Computed values

Calculations on a complex of interstitial hydrogen and substitutional magnesium on the silicon site in 4H-silicon carbide (space group #186) (4H polytype, charge +1, spin 1, on the quasi-cubic site of Si, about Cs symmetry, nucleus: Si with 4 C at 1.87 to 1.89 Å, 1.87 Å from the atom with the most spin, mean of 2 alike) with HSE06 (remark: the isotropic part lacks core polarization) yield an A_iso(²⁹Si) of 11.4 MHz and an axial component b of the ²⁹Si hyperfine tensor (A∥ = a + 2b) of -0.80 MHz. With DD-PBE0 on HSE06 geometries, we obtain for B on Si's site next to interstitial Cr in diamond cubic Si (space group Fd-3m) (charge +1, spin 2, about Cs symmetry, nucleus: Si with 4 Si at 2.36 to 2.42 Å and 1 Cr at 2.82 Å, 2.82 Å from the atom with the most spin, mean of 2 alike) (remark: the isotropic part lacks core polarization) an A_iso(²⁹Si) of -2.48 MHz and an axial component b of the ²⁹Si hyperfine tensor (A∥ = a + 2b) of -1.73 MHz.